tetragonal Rb₃SiH₇ in P4/mbm / HSE06@PBE / calculated band-gap energy 3.82 eV
monoclinic NbSI₂ in C2 / r²SCAN+D3(BJ) / calculated band-gap energy 0.78 eV
tetragonal UNi₂P₂ in I4/mmm / HISS / calculated band-gap energy 0.00 eV
HfPd6Ag in Amm2 / PBEsol (remark: doubtful: it relaxed to a cell whose proportions differ from the given one's by over 8%) / calculated band-gap energy 0.00 eV
trigonal PbMoF₆ in P312, uniaxial strain ε = +3% along [0001] / HSE06 / calculated band-gap energy 2.09 eV
monoclinic W₄Te₇S in Pm, under biaxial strain of -0.75% in the (001) plane / HSEsol / calculated band-gap energy 0.00 eV
MgS in P3m1 / r²SCAN+rVV10 / calculated band-gap energy 4.06 eV
tetragonal Ba₃CaTe₄ in P4/mmm / LDA / calculated band-gap energy 1.20 eV